methylated amorphous SiO2 (a model of SiOCH), with 2.8 Si-CH3 and 1.4 OH per nm², NH3 adsorbed on a full inhibitor layer of acetic acid (bound by AcOH + OH* → C2H3O2* + H2O; 0.7 per nm²), 1.45 nm² cell by ωB97M-V//r2SCAN+rVV10 (remark: r2SCAN+rVV10 missed its lab check on layers' densities and losses; one patch of a glass that a learned potential made; the slab may have a lower form) → molecular adsorption energy (negative if bound) -0.31 eV